DFT results

crystal  symmetry  system  method  calculated energy gap [eV]
ordered K₀.₅Na₀.₅PbBr₃  R3  +1.6% [1-100] uniaxial strain  LC-ωPBE  7.93
YInGe2O7  C2  -2% biaxial strain in the (001) plane  HISS  5.95
ordered Cd₀.₆Zn₀.₄Se₀.₄Te₀.₆  Imm2  (010) in-plane biaxial strain of +2%  HSE06  1.30
TaPt₂ intermetallic  Cmcm  -  r²SCAN  0.00